Calculated properties

crystal & space group & case & theory & remark & result \\
\hline
α-cristobalite SiO2(101) with 4.9 single silanols per nm² & - & reaction O-Co(iPr-amd)* + NH3 → O-Co(NH2)* + HiPr-amd (co-reactant's ligand exchange; following O-H* + Co(iPr-amd)2 → O-Co(iPr-amd)* + HiPr-amd; the grafted Co is bonded to one O and one OH of the surface; iPr-amd = N,N'-diisopropylacetamidinato), 1.63 nm² cell & transition-state theory on RPBE//r2SCAN+rVV10 & r2SCAN+rVV10 missed its lab check on barriers; a barrierless path may exist; the reference surface isn't in its lowest form; the reference surface relaxed to a lower form & lg(r/s⁻¹) per free surface site, gas → TS, 1 Torr, 200 °C 0.8; lg(r/s⁻¹) per free surface site, gas → TS, 1 Torr, 300 °C 1.0; lg(r/s⁻¹) per free surface site, gas → TS, 1 Torr, 400 °C 1.2; log10[k(100 °C)/s⁻¹], starting from the adsorbed state 5.7; log10[k(200 °C)/s⁻¹], starting from the adsorbed state 7.1; log10[k(300 °C)/s⁻¹], starting from the adsorbed state 8.0 \\
cubic AlSb & #216 & (111) surface, 21.4 Å slab with stepped termination, surface cell a = 8.73 Å, b = 8.73 Å, γ = 60°, one of its two surfaces, Sb site at depth 0.10 Å from the outermost atom & DFT-r2SCAN & the clean faces are a reconstruction, which may need heat to form; may depend on the slab's thickness & QTAIM atomic charge -1.72 e; shortest Sb-Al interatomic distance 2.715 Å \\
4H-SiC & #186 & Mg substituting for Si next to Mg substituting for Si, h and k Si sites, moment 2 μB for q = 0 and 3 μB for q = -1, metastable structure for q = 0 & DD-r2SCAN & may be a broken-symmetry spin state; the spin is unsure & acceptor level (0/-) above E$_{v}$ 0.71 eV; acceptor level (0/-) below E$_{c}$ 2.79 eV \\
wurtzite AlN & - & Li substituting for Al next to C substituting for N, charge -2, spin 1/2, about C3v symmetry, nucleus: Al with 1 C at 1.89 Å and 3 N at 1.89 to 1.94 Å, 1.89 Å from the atom with the most spin, mean of 3 alike & r2SCAN on HSE06 geometries & - & ²⁷Al C$_{Q}$ -10.1 MHz; local spin population from Voronoi analysis 0.009 electrons \\
an extra Ir atom in organosilicate glass (SiCOH) with one methyl group to three Si & - & charge 0, mean over cells' lowest sites & DFT-r2SCAN & this method missed its lab check; the glass is a bond-switching model & nearest-neighbour distance from Ir 1.70 Å \\
interfacial Sn at coincident Cu(001)/TiN(001) & - & Cu replaced by a solute atom 1.4 Å from the interface, coverage one solute per 0.83 nm², 13 and 9 surface cells matched, relative rotation 33.7°, TiN strained 1.5% and 1.5% & DFT-r2SCAN & not checked against measurements; an idealized interface, with no sites tried inside the TiN & dopant or impurity segregation energy, bulk Cu substitutional site as zero (negative if trapped) -0.43 eV \\
additional F atom in a-Ta$_{75}$Si$_{25}$ & - & zero-point energy omitted, average of the model structures & RPBE on rescaled r2SCAN geometries & not checked against measurements; a most stable site has a host atom moved to another place, and a lower one may have been missed; for H in metallic glasses such barriers are mostly above the measured ones; a learned potential made the glass & activation energy of the diffusion coefficient 1.46 eV \\
amorphous indium gallium oxide with an atomic In:Ga ratio of 1:5 & - & Ga atom (bonded to 5 O; 2.68 Å from the defect) at interstitial H (charge -1; as a hydroxyl; nearest metals Ga at 2.2 Å, Ga at 2.3 Å, Ga at 2.3 Å, Ga at 2.6 Å and Ga at 2.7 Å) & HSE06 on r2SCAN geometries & such values missed their lab check; a learned potential made the glass; metals trap two of the electrons, and in HSE06 such forms are almost never as stable as charge +1; includes a lasting rearrangement of the glass & NQCC C_Q for Ga-71 -21.2 MHz \\
hexagonal La$_{2}$O$_{3}$ & #164 & Si substituting for La next to Ge substituting for La, charge +1, spin 1/2, about C1 symmetry, nucleus: La with 7 O at 2.31 to 3.01 Å, 4.88 Å from the atom with the most spin & r2SCAN on HSE06 geometries & this charge is never the stable one; the isotropic part lacks core polarization & isotropic part of the ¹³⁹La hyperfine tensor 15.4 MHz; anisotropic ¹³⁹La hyperfine coupling constant b (A∥ = a + 2b) 2.71 MHz \\
V_O–F complex near the interface of SiO$_{2}$ with Si(001), model 3 & - & at a depth of 0.4 Å in amorphous SiO$_{2}$ from interface 1 & DFT-r2SCAN & one site in one model; the passivant doesn't stay bonded at the defect; its rebonding leaves an atom further out short of a bond; its depth differs with its charge; the same calculation in HSE06 missed its lab check & (+1/0) charge transition level above the Si VBM 0.13 eV \\
monoclinic ZrO$_{2}$ & - & As substituting for O, O site with 3 Zr ligands, mean bond length 2.09 Å, net spin moment 0 μB when the charge is +1 and 1 μB when it is 0, metastable geometry at charge +1 & HISS & it has rearranged away from the named sites; a lower electronic state was found; one charge is never the lowest (negative U); the host also self-traps holes; such values missed their lab check & full width at half maximum of the emission band at 0 K for hole capture at charge 0 0.48 eV \\
hexagonal Ti$_{2}$AlC & #194 & Ar hopping between interstitial positions, on the way Ar takes a site of Al and pushes that atom out, at the highest saddle for diffusion in three dimensions, Ar next to 3 Ti and 1 C and 3 Al, host C displaced off the lattice sites & DFT-r2SCAN & - & partial charge on argon from Bader analysis -0.53 e; Bader atomic volume of argon 15.5 Å3 \\
V_O with added H near the a-ZrO$_{2}$/a-Al$_{2}$O$_{3}$ interface & - & at a depth of 0.6 Å in amorphous ZrO$_{2}$ from interface 1 & DFT-r2SCAN & one site in one model; one charge is only metastable; the glass itself may hold the carrier; the same calculation in HSE06 missed its lab check & thermodynamic charge-state transition energy (0/-1) measured from the valence band top of amorphous ZrO$_{2}$ 4.01 eV \\
amorphous indium gallium oxide with an atomic In:Ga ratio of 2:1 & - & O atom (of a hydroxyl; neighbours In at 2.22 Å (which has 6 O), In at 2.24 Å (5 O), In at 2.41 Å (4 O); H at 0.989 Å; 0.99 Å from the defect) at interstitial H (charge -1; as a hydroxyl; nearest metals Ga at 2.4 Å, In at 2.5 Å, In at 2.6 Å, In at 2.6 Å and In at 2.9 Å) & DFT-r2SCAN & not checked against measurements; a learned potential made the glass; it may ionize in a larger cell; metals trap two of the electrons, and in HSE06 such forms are almost never as stable as charge +1; without the cell's charged background, about 0.2 eV higher per unit of positive charge; with the core hole its sign may differ & initial-state O 1s core-level shift (CLS) from the mean O binding energy in the defect-free film 0.66 eV; initial-state contribution to the O 1s binding energy shift, referenced to the same atom with no defect present 0.48 eV \\
cubic CdS & #216 & under uniaxial tension along [110], all other stress components relaxed & DFT-r2SCAN & - & true stress σ at a tensile strain of 15% 5.30 GPa; true stress σ at a tensile strain of 17.5% 5.48 GPa; true stress σ at a tensile strain of 20% 5.42 GPa; true stress σ at a tensile strain of 22.5% 4.61 GPa \\
Pd_Rh defect 0.2 Å beneath the Al/Rh-terminated (110) surface of RhAl & - & - & BEEF-vdW on rescaled rev-vdW-DF2 geometries & the same calculation in rev-vdW-DF2 missed its lab check on pure metals & Pd_Rh defect formation energy with chemical potentials from solid Pd and solid Rh 0.02 eV; ΔE$_{seg}$ (this site minus the equivalent site at 4.3 Å depth) -0.64 eV \\
cubic Y2O3 & Ia-3 & Ge on Y's site next to N on O's site, charge +3, spin 1/2, on the Y site with 6 O at a mean 2.28 Å, about C1 symmetry, nucleus: N with 1 O at 1.35 Å, 1 Ge at 1.90 Å and 1 Y at 3.13 Å, part of the defect and with the most spin & PBEsol on HSE06 geometries & - & ¹⁴N isotropic hyperfine coupling constant 18.9 MHz; axial part b of the ¹⁴N hyperfine interaction (A∥ = a$_{iso}$ + 2b) 33.1 MHz; ¹⁴N NQCC -3.84 MHz; local spin population from Voronoi analysis 0.662 electrons \\
elementary step SiCl$_{3}$N(C(CH$_{3}$)(NCH$_{3}$))(CH$_{3}$)* → SiCl$_{3}$* + Me-amd* on CoSi$_{2}$(110) with mixed Co/Si termination & - & Me-amd: N,N'-dimethylacetamidinate & RPBE//rev-vdW-DF2 & not checked against measurements; a lower, chelated state may have been missed & reaction energy for separately adsorbed reactants and products -1.06 eV \\
(0001) surface of β-Si$_{3}$N$_{4}$ with NH$_{2}$ and NH coverages of 6.0 and 6.0 nm⁻² & - & surface N atom (bonded to H and Si, and to Si of the adsorbate; donating an H bond to N; level with the adsorbate-free surface's top heavy atom) beside the adsorbed product of the step N-Si(SiCl3)Cl2* + H → N-Si(SiCl3)Cl* + HCl (earlier: Si2Cl6 binds at N-H and loses Cl as HCl; SiCl3 = trichlorosilyl), 0.67 nm⁻² coverage & PBEsol ΔSCF on r2SCAN+rVV10 geometries & its lab check passed, but had no case like this; the product may have lower forms & binding energy E$_{b}$ of the nitrogen 1s level with respect to the vacuum level of the surface without adsorbates (calibrated to one measured line) 401.67 eV; N 1s binding energy shift relative to the substrate peak 1.12 eV \\
tetragonal Pt$_{2}$Si & #139 & unsupported Ø 0.77 nm nanowire with [100] axial orientation, made, 12 atoms per unit cell, composition Pt$_{8}$Si$_{4}$, T = 300 K, transport along the wire axis & DFT-r2SCAN & not checked against measurements & conductance in the ballistic limit 2.03 G₀; ballistic electrical conductance divided by cross-section area 0.334 ×10¹⁵ S/m²; area-normalized ballistic conductance relative to bulk 0.673; conductivity normalised by its bulk value at the same constant τ 0.112 \\
ZB InP & - & antisite P on the In sublattice, total magnetic moment 0 μB for q = +2 and 1 μB for q = +1 & DFT-r2SCAN & - & total mass-weighted distortion ΔQ (+2/+1) 3.35 amu^½ Å; largest single-atom relaxation between charge states +2 and +1 0.25 Å \\
TiSi2 & Fddd & randomly placed Ga atoms on Si sites, 11.9 per 100 lattice sites, or 18% of the Si sites & r2SCAN on PBEsol geometries & - & rough proportion of the projected density of states (PDOS) at the Fermi energy due to titanium 78 %; rough proportion of the projected density of states (PDOS) at the Fermi energy due to silicon 13 %; rough proportion of the projected density of states (PDOS) at the Fermi energy due to gallium 9 % \\
clean (2 × 1) Si(001) surface & - & band of the wag of AsH2 bonded to Si (one mode per cell) at the reacting site after the step AsH3(g) → AsH2* + H* (at neighbouring atoms of two dimers in one row (bare Si and bare Ge)), lateral cell size 2.4 nm² & r2SCAN+rVV10 & not checked against measurements; the product may have lower forms & IR band intensity per simulation cell (electric field along the surface normal) 4.7 km/mol \\
bare NiAl(110) surface & - & ordered monolayer of the alcohol C12H26O (R-OH → RO* + ½ H2, R = dodecyl), 2-molecule cell, 3.46 molecules/nm² & r2SCAN+rVV10 on rev-vdW-DF2 geometries & not checked against measurements & average reaction energy per adsorbate (uncoated surface and gas as reference, negative = favourable) -1.78 eV; Φ$_{bare}$ 4.86 eV \\
amorphous gallium zinc oxide with an atomic Ga:Zn ratio of 1:1 & - & O atom (bonded to 1 Ga and 2 Zn; to 1 Ga and 3 Zn without the defect; 2.84 Å from the defect) at an O vacancy holding two H (charge +2; as one H on metal and a hydroxyl; the missing O was bonded to 2 Ga and 1 Zn; nearest metals Ga at 1.8 Å, Zn at 2.2 Å, Ga at 2.9 Å, Zn at 3.1 Å and Ga at 3.2 Å) & HSE06 on r2SCAN geometries & such values missed their lab check; a learned potential made the glass & nuclear quadrupole coupling constant C_Q of ¹⁷O 5.16 MHz \\
3C-GaP & - & Ga vacancy defect next to Mg substituting for Ga, charge -2, atom: Mg with 4 P at 2.47 to 2.69 Å, part of the defect & PBEsol ΔSCF on r2SCAN geometries & such values missed their lab check, which had only other elements; one k-point can split like atoms by about 0.3 eV; the frozen core may make Mg's shifts 10 to 20% too large & Mg 2p core-level binding energy shift relative to substitutional Mg on the Ga site in charge state -1 0.58 eV \\
amorphous HfO2 with 6.7 OH per nm² & - & I atom (bonded to Si, and to Hf of the surface; accepting an H bond from O) of intact adsorbed SiI4, coverage 0.84 per nm² & PBEsol ΔSCF on r2SCAN+rVV10 geometries & its lab check passed, but had no case like this; one small patch, and a learned potential made the glass; at best metastable, as a reacted form is lower & binding energy E$_{b}$ of the iodine 3d5/2 level with respect to the vacuum level of the surface without adsorbates (calibrated to one measured line) 623.39 eV \\
substitutional H on the O site in an a-HfO$_{2}$/a-SiO$_{2}$ stack between TiN(001) electrodes with an excess of 1.7 O per nm² & - & 10.9 Å from the electrode's outer plane at interface 1 (with the amorphous HfO2) and 1.3 Å from the boundary between the oxides, in the amorphous HfO2, at a site bonded to 3 Hf, 8.6×10¹³ per cm² & DFT-HSE06 & one site in one model; includes a wider rearrangement of the stack; a lone defect's would differ; not checked against measurements & defect formation energy at the electrode Fermi level, referenced to H$_{2}$ and O$_{2}$ molecules 5.81 eV \\
unmodified aluminum (111) & - & ordered monolayer of the carboxylic acid C12H24O2 (R-COOH → RCOO* + ½ H2, R = undecyl), 1-molecule cell, 4.84 molecules/nm² & rev-vdW-DF2 & - & number of gauche defects in the chains 0 per cell; mean number of surface anchoring bonds 2 per molecule; bond length ⟨r(O_mol–Al_surf)⟩ 1.92 Å \\
V_O + 2H defect close to the Si$_{4}$O$_{5}$N$_{2}$/Si(001) interface & - & at a depth of 4.7 Å in amorphous Si$_{4}$O$_{5}$N$_{2}$ from interface 1 & DFT-HSE06 & one site in one model; the passivant doesn't stay bonded at the defect; this method missed its lab check & a$_{iso}$ (29Si, atom with the most spin, q = +1) -1123.2 MHz \\
ordered Hf$_{0.5}$Zr$_{0.5}$O$_{2}$ & #7 & Y substituting for Hf next to Ti substituting for Hf, polar orthorhombic phase, Hf and Zr in alternate (001) planes, charge 0, spin 1/2, about C1 symmetry, nucleus: Ti with 7 O at 1.87 to 2.35 Å, part of the defect, 2.14 Å from the atom with the most spin & DFT-HSE06 & not checked against measurements; a lower, rearranged state exists & e²qQ/h of ⁴⁷Ti 35.5 MHz; EFG asymmetry parameter η 0.84 \\
lone Al ad-atom directly on GaAs(110), with no layer in between & - & - & DFT-PBEsol & the same calculation in r2SCAN+rVV10 missed its lab check on barriers & lowest hopping diffusion barrier 0.370 eV; adatom migration barrier for hopping in the second most favorable direction 0.756 eV \\